| crystal | space group | method | result |
|---|---|---|---|
| orthorhombic bismuth selenide | - | r2SCAN + spin-orbit coupling | valence spin splitting 0.00 meV; valence spin splitting coefficient α 0.00 eV Å; conduction spin splitting 0.00 meV; conduction spin splitting coefficient α 0.00 eV Å |
| tin dichloride difluoride | P-1, No. 2 | r2SCAN + spin-orbit coupling | valence spin splitting 0.00 meV; valence spin splitting coefficient α 0.00 eV Å; conduction spin splitting 0.00 meV; conduction spin splitting coefficient α 0.00 eV Å |
| C16H28Mg3N2O24 | P-1, No. 2 | r2SCAN + spin-orbit coupling | valence spin splitting 0.00 meV; valence spin splitting coefficient α 0.00 eV Å; conduction spin splitting 0.00 meV; conduction spin splitting coefficient α 0.00 eV Å |
| K4Ba2SnP4 | Cc, No. 9 | r2SCAN + spin-orbit coupling | valence spin splitting 13 meV; valence spin splitting coefficient α 0.14 eV Å; conduction spin splitting 0.00 meV |
| vanadium pentoxide | Cmcm, No. 63 | r2SCAN + spin-orbit coupling | valence spin splitting 0.00 meV; valence spin splitting coefficient α 0.00 eV Å; conduction spin splitting 0.00 meV; conduction spin splitting coefficient α 0.00 eV Å |
| Rb2Sn(PO4)2 | P-3, No. 147 | r2SCAN + spin-orbit coupling | valence spin splitting 0.00 meV; valence spin splitting coefficient α 0.00 eV Å; conduction spin splitting 0.00 meV; conduction spin splitting coefficient α 0.00 eV Å |
| YSc2NpO8 | Cmmm, No. 65 | r2SCAN + spin-orbit coupling | valence spin splitting 0.00 meV; valence spin splitting coefficient α 0.00 eV Å; conduction spin splitting 0.00 meV; conduction spin splitting coefficient α 0.00 eV Å |
| Ca3Ce2HfN6 | C2/m, No. 12 | r2SCAN + spin-orbit coupling | valence spin splitting 0.00 meV; valence spin splitting coefficient α 0.00 eV Å; conduction spin splitting 0.00 meV; conduction spin splitting coefficient α 0.00 eV Å |